Simulation summary

crystal	system	functional	conduction band minimum below the vacuum level [eV]
Ge<sub>2</sub>Bi<sub>3</sub>SbTe<sub>8</sub>	nanosheet, both in-plane lattice constants changed by +3%	DFT (PBE)	4.56